DFT results

| Compound | Space group | Case | Method | Remark | Result | experiment |
|---|---|---|---|---|---|---|
| Mn2CoZn | F-43m | - | TASK | - | density of states N(E) averaged over approximately EF ± 0.2 eV 0.792 states/eV per atom; average electron speed at the Fermi level 3.170 10⁵ m/s; degree of spin polarisation around EF -59.47 %; maximum spin magnetic moment on a single atom 3.689 μB | - |
| ordered W0.5Mo0.5SeTe | Cm | two-dimensional crystal, thickness of 3 layers | GW (G0W0 from r²SCAN) | - | computed minimum direct band gap 1.543 eV | - |
| Sr4Cu2Al3 | C2/m | (010) surface, 4.0 Å thick layer | DFT-LDA | - | computed bandgap 0.0 eV | - |
| YAuSi | P-62m | (10-10) surface, 12.0 Å thick layer | TM | doubtful: it includes the strain energy of another functional's geometry | surface energy γ 1.8 J/m² | - |
| V2CdCl6 | C2/m | - | HISS | not the ground state | computed bandgap 4.4 eV | - |
| TaW2S4Se2 | Cm | - | HSE06+D3(BJ) | - | computed bandgap 0.0 eV | - |
| ordered Sn0.375Ge0.375Si0.25 | R3m | - | DFT-LDA | - | density of states N(E) averaged over approximately EF ± 0.4 eV 0.152 states/eV per atom | - |
| HfSeH2 | R-3m | two-dimensional crystal, thickness of 2 layers | HSE12s+SOC | - | E_vac − E_VBM 6.0 eV | - |
| ordered YOBr0.5I0.5 | P4mm | substitutional selenium impurity at the bromine site, 1 out of 4 | r²SCAN+D3(BJ) | - | cell spin magnetic moment 1 μB | - |
| VSn3S3Se5 | Pm | - | rVV10 | - | heat of formation -0.4 eV per atom | - |
| stannite-type Cu2ZnSiTe4 | - | substitutional chromium impurity at the zinc site, 1 out of 4 | r²SCAN | - | unit-cell parameter a 6.002 Å; cell parameter along the c axis 11.86 Å; doped-site bond distance d_avg, averaged over the 4 nearest neighbours 2.707 Å; relative change in volume per atom 0.489 % | - |
| RuSn2 | I4/mcm | substitutional lead impurity at the ruthenium site, 1 out of 8 | LAK | doubtful: it includes the strain energy of another functional's geometry | substitution energy 1.8 eV | - |
| 4H-SiC | - | substitutional lead impurity at the silicon site (site 1 of 2), 1 out of 36 | SOGGA | doubtful: it includes the strain energy of another functional's geometry | substitution energy 4.9 eV | - |
| Co4Ag4CuRu3 | Cm | - | r²SCAN | - | total magnetic moment per atom 1.0 μB per atom | - |
| MgRuRhSi | F-43m | (110) surface, 10.5 Å thick layer | SevenNet-l3i5 (machine-learned potential) | - | surface energy γ 1.6 J/m² | - |
| TiRhAs | P-62m | (10-10) surface, 11.1 Å film | r²SCAN | - | surface energy γ 2.0 J/m² | - |
| NbPt4Pd2 | - | (110)-cut slab, ~11 Å thick, indexed on the ordered crystal's axes, outermost Pd replaced by Ni | r²SCAN | - | density of states N(E) averaged over approximately EF ± 0.2 eV 0.785 states/eV per atom | - |
| Mg5LaAg4 | P4/mmm | - | TM | - | density of states N(E) averaged over approximately EF ± 0.4 eV 0.458 states/eV per atom | - |
| YCoGa | P31m | - | r²SCAN+SOC | - | density of states N(E) averaged over approximately EF ± 0.4 eV 0.834 states/eV per atom | - |
| La3Pd6Zn2Al | P-3m1 | - | PET-OMAD-S (machine-learned potential) | - | elastic tensor component C11 118.6 GPa; elastic tensor component C12 71.69 GPa; elastic tensor component C13 43.25 GPa; elastic tensor component C33 83.52 GPa; elastic tensor component C44 -2.39 GPa | - |
| tetragonal SrZrO3 | I4/mcm | - | HSE | - | unit-cell parameter a 5.770 Å; cell parameter along the c axis 8.333 Å; D_calc 5.431 g/cc; mean NN distance 2.193 Å; mean nearest-neighbour (NN) distance of strontium for a coordination number of 8 2.751 Å | a = 5.85, c = 8.295 Å (tetragonal, high-temperature form, above 900 C), density 5.3 g/cm³ (tetragonal perovskite, 1173 K, theoretical density) |
| ScZrSnC | P-6m2 | neutral Sn interstitial, 32-atom cell | TM | - | density of states N(E) averaged over approximately EF ± 0.4 eV 0.357 states/eV per atom | - |
| Nb6Mn5Ru | Immm | (001) surface, 6.5 Å film | r²SCAN | doubtful | surface energy γ 2.3 J/m² | - |
| KC2N2Br | C2/m | - | r²SCAN | - | unit-cell parameter a 7.170 Å; b 4.429 Å; cell parameter along the c axis 8.848 Å; D_calc 2.024 g/cc; mean NN distance 1.602 Å; mean nearest-neighbour (NN) distance of bromine for a coordination number of 2 2.104 Å | - |